## Ca_Al substitutional defect at the 180° DW on (10-10) in wz-AlN, IDB* zigzag inversion boundary, net charge -1 on the defect, defect density on the wall 1 per 93 Å²
HSE06 on r2SCAN+rVV10 geometries results
remark: not checked against measurements; uncorrected for its images' field, which can attract the wall
energy of attraction between the defect and the domain wall (negative if they repel): 0.138 eV
defect energy offset between the two domains, magnitude: 0.000 eV

## hexagonal InTaS2 [P6_3/mmc], r2SCAN-relaxed structure
r2SCAN + Boltzmann transport with a constant relaxation time results
remark: this method missed its lab check on Hall coefficients for a constant mean free path; without dispersion, so weakly bound layers or chains may lie too far apart; so anisotropic that a polycrystal's value can lie far from the mean
ordinary Hall coefficient for B ∥ a and ω_cτ ≪ 1 at 295 K (R_H < 0 for electrons): 1.07 ×10⁻¹⁰ m³/C
initial slope dρ_H/dB of the ordinary Hall resistivity at 295 K for B ∥ c (negative if electron-like): -2.08 ×10⁻¹⁰ m³/C
ordinary R_H at 295 K (low-field limit, directional average, negative if electron-like): 0.019 ×10⁻¹⁰ m³/C

## β-silicon nitride, substitutional Mg impurity at the Si site, charge 0, spin 1, about Cs symmetry, nucleus: Si with 4 N at 1.72 to 1.74 Å, 1.74 Å from the atom with the most spin
HSE results
remark: the isotropic part lacks core polarization
²⁹Si principal hyperfine coupling constant (smallest in magnitude): 13.9 MHz
²⁹Si A-tensor principal component of second-largest magnitude: 14.3 MHz
²⁹Si principal hyperfine coupling constant of largest magnitude: 14.6 MHz

## Si vacancy near the interface of coherently strained Si0.75Ge0.25 on a Si(001) substrate, 4.8-Å depth into Si0.75Ge0.25 relative to interface 1, bonded to 4 Si atoms
r²SCAN results
remark: one site in one model; shallow levels aren't counted; a nearby site is lower; a lower state of another sort isn't counted; includes a wider rearrangement of the stack
most stable defect charge state with the Fermi energy at the valence-band maximum of Si0.75Ge0.25: 0.00 e
stable charge q at the Si0.75Ge0.25 conduction-band edge Fermi level position: -2 e

## Ruddlesden-Popper-type Ba2TiO4, (001) film at 0% biaxial strain, space group Fmm2, the ideal Ruddlesden-Popper cell's axes a ≤ b
PBEsol on r2SCAN+rVV10 geometries results
remark: not checked against measurements
avg. O Born effective charge (BEC, aa component): -2.96 e
site-averaged b-axis Born effective charge of oxygen: -2.96 e
mean Z*_cc(O): -2.67 e

## bare ruthenium(0001), reaction Hf(NMe2)4 → C8H23HfN4* + H* (by C-H scission; Hf(NMe2)4 = tetrakis(dimethylamido)hafnium) at a full inhibitor layer of butylamine (bound by BuNH2 → C4H10N* + ½ H2; 2.5 per nm²), 1.57 nm² periodic slab model
r2SCAN+rVV10 results
Bader net atomic charge of the reacting Ru at the saddle point: 0.06 e
Bader net atomic charge of the reacting C at the saddle point: 0.18 e
Bader net atomic charge of the reacting H at the saddle point: -0.06 e

## Be atom inserted into amorphous SiO2, E_F − E_VBM = E_g/2
HSE06 on r2SCAN geometries results
remark: not checked against measurements; a learned potential made the glass; no lower charge was tried
most stable charge state: 0.00 e

## a-InGaZnO (In:Ga:Zn = 4:2:3), hydroxyl's O at an O vacancy holding two H (charge +2)
r2SCAN ΔSCF results
remark: a learned potential made the glass
intersite spread in the chemical shift of the O 1s photoelectron binding energy (1σ, 6 sites): 0.33 eV

## initially bare RuO2(110), after replacing 7.7 O per nm² by 2 Cl each, 1.18 nm² cell
r2SCAN+rVV10 results
remark: a rebuilt layer, which a real surface needn't reach; from a provisional projection; its electronic state is in doubt
pre-modification mean ICOHP of the back bonds to O that survive, at surface Ru that becomes bonded to 2 added Cl: -3.93 eV
mean ICOHP of the intact Ru–O back bonds after modification, for surface Ru bonded to 2 added Cl: -4.17 eV

## Cl-covered Ge(110), reaction SiCl2(g) + Cl* → SiCl3* (insertion in a surface bond) at a surface Ge atom, 1.36 nm² cell
transition-state theory on ωB97M-V//r2SCAN+rVV10 results
remark: not checked against measurements; includes the strain of a crowded layer
common logarithm of the barrier-crossing frequency per free site, in s⁻¹, from the gas at 1 Torr and 300 °C: -2.2
common logarithm of the barrier-crossing frequency per free site, in s⁻¹, from the gas at 1 Torr and 400 °C: -1.7
common logarithm of the barrier-crossing frequency per free site, in s⁻¹, from the gas at 1 Torr and 500 °C: -1.3
log10 k_ads→TS (k in s⁻¹) at 300 °C: 5.2
log10 k_ads→TS (k in s⁻¹) at 400 °C: 6.1
log10 k_ads→TS (k in s⁻¹) at 500 °C: 6.8

## clean NiAl(110), O atom (bonded to H and O, and to Al of the surface) of intact adsorbed H2O2, adsorbed at an areal density of 1.08/nm²
PBEsol ΔSCF on r2SCAN+rVV10 geometries results
remark: not checked against measurements; at best metastable, as a reacted form is lower
O 1s core-level shift (CLS) referenced to gas-phase H2O2 (O bonded to H and O) after addition of the adsorbate-free substrate's work function: -2.86 eV

## pseudomorphic Pt on Au(100), 3 monolayers
r2SCAN+rVV10 results
E_vac − E_F: 5.73 eV
shortest bond from the contact layer to a substrate Au atom: 2.84 Å
atoms-in-molecules (AIM) charge per atom of the first layer: -0.04 e
absolute Hirshfeld spin moment per atom of the top layer: 0.33 μ_B
ε_d − E_F (top layer): -2.17 eV